DFT results

| Compound | Case | Theory | Remark | Binding energy (positive if bound) relative to interstitial H 7.3 Å into the bixbyite In2O3 (Fermi level at the VBM of bixbyite In2O3) [eV] | Binding energy (positive if bound) relative to interstitial H 7.3 Å into the bixbyite In2O3 (Fermi level at mid-gap of bixbyite In2O3) [eV] | Binding energy (positive if bound) relative to interstitial H 7.3 Å into the bixbyite In2O3 (Fermi level at the CBM of bixbyite In2O3) [eV] |
|---|---|---|---|---|---|---|
| Hf_In-H complex near the amorphous Al2O3/bixbyite In2O3(001) interface | 3.7 Å away from interface 1, within the bixbyite In2O3 | r2SCAN meta-GGA | one site in one model; not checked against measurements | -0.53 | -0.53 | -0.53 |